aluminum (Al) (P4132), (0 0 1)-oriented surface, t_film = 8.7 Å | DFT (r2SCAN) | work function: 4.16 eV [measured: Al (fcc, Fm-3m): work function 4.41 eV ((001) face)]
MgPt2Al (I4/mmm), neutral Pt vacancy, 32-atom cell | hybrid DFT (HSE06) | electronic DOS in a window of about ±0.4 eV centered on the Fermi energy: 0.238 states/eV per atom
LiCaSn (P-6m2), (11-20) surface, 4.9 Å film | DFT (r2SCAN) | mean nearest-neighbour (NN) spacing: 2.937 Å | geometric slab thickness excluding atomic radii: 3.293 Å | minimum atomic pair distance r_min: 2.743 Å
hexagonal LaBr3 (P63/m), neutral La vacancy, 24-atom cell, Br-rich | DFT (PBEsol) | formation energy: 1.77 eV